{"formula": "HfCp2Me2 adsorbed on α-cristobalite SiO2(101) with 2.4 OSiMe3 and 2.4 OH per nm²", "case": "coverage 0.61 per nm², intact", "xc": "HSE06-D3//r2SCAN+rVV10", "remark": "not checked against measurements; one of several forms of this termination", "E_ads (negative for stable adsorption) [eV]": -0.60}
{"formula": "C2H6 on Si0.5Ge0.5(100)-(2×1):H, one H on every dimer atom", "case": "coverage 0.82 per nm², intact", "xc": "r2SCAN+rVV10", "remark": "not checked against measurements; one random arrangement of the alloy", "E_ads (negative for stable adsorption) [eV]": -0.20}